Mn₆Fe₇ (space group R-3m, rhombohedral)
functional: r2SCAN
bulk modulus K: 117 GPa

CoPtO2 (space group R-3m)
functional: r2SCAN
net magnetization: 0.00 Bohr magnetons per atom